Computed values

crystal; theory; longest intra-adsorbate Si-C bond length [Å]
Si(CH3)2(OC(CH3)(CHC(CH3)(O))) adsorbed on the Ru(0001) surface; rev-vdW-DF2; 1.92